Calculated properties

MgCd3SSe3 (Cm) by DFT (LDA) → theoretical band-gap energy 0.83 eV
Br1 I2 La1 (P2₁/m, No. 11) by BLYP+D3(BJ) → theoretical band-gap energy 2.20 eV